Computed values

r2SCAN predicts that Al3Co3Si4 in Im-3m has a magnitude of CQ(Al) of 21.0 MHz, a highest nuclear quadrupole resonance frequency of aluminum of 6.31 MHz, a zz component of the Si electric-field-gradient tensor in its principal axis system of 2.44 ×10²¹ V/m² and a quadrupole asymmetry parameter for silicon of 0.00.